DFT results

At the r2SCAN with HSE06 band edges level, a Nb-on-Ga antisite defect in NbGaO4 [C2/m] (at the chemical potential limit most favorable to the defect) (remark: further charges may be stable) shows a formation energy with Fermi level at valence band top (charge +2) of -7.10 eV, a formation energy with Fermi level at valence band top (charge +1) of -3.22 eV, a formation energy with Fermi level at valence band top (charge 0) of 1.11 eV, a formation energy with Fermi level at valence band top (charge -1) of 5.85 eV and a formation energy with Fermi level at valence band top (charge -2) of 10.71 eV.

At the r2SCAN level, PtIr4Ca2B4 [Fmmm] shows a field gradient Vzz (Pt) of -22.7 ×10²¹ V/m² and a field gradient's asymmetry (Pt) of 0.94.